First-principles data

| Compound | Symmetry | Functional | Result |
|---|---|---|---|
| wolframite InTaO4 | P2/c | G0W0 with the Bethe-Salpeter equation (from r²SCAN) | lowest zero-momentum exciton energy E$_X$ (G0W0/BSE) 5.30 eV; calculated exciton binding energy E$_b$ accounted for in the optical band gap 0.65 eV |
| SrWN3 | P21/c | G0W0 with the Bethe-Salpeter equation (from r²SCAN) | lowest zero-momentum exciton energy E$_X$ (G0W0/BSE) 2.23 eV; lowest singlet exciton binding energy based on G0W0 quasiparticle energies 0.339 eV |
| pseudobrookite-type Sc$_2$TiO$_5$ | - | G0W0 with the Bethe-Salpeter equation (from r²SCAN) | lowest zero-momentum exciton energy E$_X$ (G0W0/BSE) 4.42 eV; calculated exciton binding energy E$_b$ accounted for in the optical band gap 1.06 eV |
| La$_2$MoO$_6$ | No. 121 | G0W0 with the Bethe-Salpeter equation (from r²SCAN) | lowest zero-momentum exciton energy E$_X$ (G0W0/BSE) 4.66 eV; calculated exciton binding energy E$_b$ accounted for in the optical band gap 1.39 eV |
| monoclinic Y2O3 | C2/m | G0W0 with the Bethe-Salpeter equation (from r²SCAN) | lowest zero-momentum exciton energy E$_X$ (G0W0/BSE) 5.71 eV; calculated exciton binding energy E$_b$ accounted for in the optical band gap 0.75 eV |
| cation-ordered wurtzite Zn$_3$WN$_4$ | - | G0W0 with the Bethe-Salpeter equation (from r²SCAN) | lowest zero-momentum exciton energy E$_X$ (G0W0/BSE) 3.75 eV; calculated exciton binding energy E$_b$ accounted for in the optical band gap 0.27 eV |
| BSe$_2$ (boron diselenide) | No. 14 | G0W0 with the Bethe-Salpeter equation (from r²SCAN) | lowest zero-momentum exciton energy E$_X$ (G0W0/BSE) 2.56 eV; calculated exciton binding energy E$_b$ accounted for in the optical band gap 0.73 eV |